crystal	symmetry	functional	remark	E_mix (ref. SrZrO₃ and SrHfO₃, both C2/m) [meV/atom]
Sr₂HfZrO₆	No. 8	hybrid DFT (HSE06)	doubtful: it includes the strain energy of another functional's geometry	0.133